Simulation summary

Q: What does r²SCAN, for the best-conducting or the mean polarisation give for tetragonal BeRh5Mg2B2 (space group P4/mbm) (remark: above a zero of ε1 at 2.30 eV that is too damped to count)?
A: The energy of the lowest plasmon for the best-conducting or the mean polarisation is 17.21 eV.

Q: What does PBE, for the best-conducting or the mean polarisation give for InPb2Te (space group R-3m) (wavelength: 532, thickness: 10)?
A: The energy of the lowest plasmon for the best-conducting or the mean polarisation is 12.55 eV.

Task: estimate the r²SCAN, for the best-conducting or the mean polarisation result for tetragonal Cu2SrAs2 (space group I4/mmm).
Answer: energy of the lowest plasmon for the best-conducting or the mean polarisation 14.64 eV

Q: What does r²SCAN, for the best-conducting or the mean polarisation give for tetragonal SnIn2Sr (space group P4/mmm)?
A: The energy of the lowest plasmon for the best-conducting or the mean polarisation is 11.84 eV.

Task: estimate the r²SCAN+rVV10, for the best-conducting or the mean polarisation result for LiTlSb2 (space group Pmmm).
Answer: energy of the lowest plasmon for the best-conducting or the mean polarisation 11.93 eV

Q: What does r²SCAN, for the best-conducting or the mean polarisation give for orthorhombic Ni2BaP4?
A: The energy of the lowest plasmon for the best-conducting or the mean polarisation is 14.18 eV.

Q: What does r²SCAN, for the best-conducting or the mean polarisation give for orthorhombic Cd2Ca (space group Imma)?
A: The energy of the lowest plasmon for the best-conducting or the mean polarisation is 8.43 eV.

Q: What does r²SCAN, for the best-conducting or the mean polarisation give for CaAl2B6 (space group Pbam) (remark: above a zero of ε1 at 2.24 eV that is too damped to count)?
A: The energy of the lowest plasmon for the best-conducting or the mean polarisation is 19.54 eV.

Task: estimate the r²SCAN, for the best-conducting or the mean polarisation result for cubic ReMgPb2O6 (space group Fm-3m).
Answer: energy of the lowest plasmon for the best-conducting or the mean polarisation 0.92 eV

Q: What does r²SCAN, for the best-conducting or the mean polarisation give for tetragonal Zr4P4S (space group I4/m)?
A: The energy of the lowest plasmon for the best-conducting or the mean polarisation is 18.95 eV.

Q: What does r²SCAN+rVV10, for the best-conducting or the mean polarisation give for cubic PtBaP (space group P2_13) (remark: above a zero of ε1 at 0.25 eV that is too damped to count)?
A: The energy of the lowest plasmon for the best-conducting or the mean polarisation is 12.47 eV.

Q: What does PBEsol, for the best-conducting or the mean polarisation give for hexagonal Al2HfMg5B4 (space group P-6m2) (wavelength: 532, thickness: 10)?
A: The energy of the lowest plasmon for the best-conducting or the mean polarisation is 15.97 eV.

Task: estimate the r²SCAN, for the best-conducting or the mean polarisation result for orthorhombic Pt3TiSc2 (space group Immm) (remark: above a zero of ε1 at 2.92 eV that is too damped to count).
Answer: energy of the lowest plasmon for the best-conducting or the mean polarisation 12.24 eV

Task: estimate the r²SCAN+rVV10, for the best-conducting or the mean polarisation result for Ca2HgN (space group Cmcm).
Answer: energy of the lowest plasmon for the best-conducting or the mean polarisation 2.13 eV

Q: What does r²SCAN+rVV10, for the best-conducting or the mean polarisation give for hexagonal Hg3Lu (space group P6_3/mmc)?
A: The energy of the lowest plasmon for the best-conducting or the mean polarisation is 11.53 eV.

Q: What does r²SCAN, for the best-conducting or the mean polarisation give for cubic cupric sulfide (space group F-43m)?
A: The energy of the lowest plasmon for the best-conducting or the mean polarisation is 2.50 eV.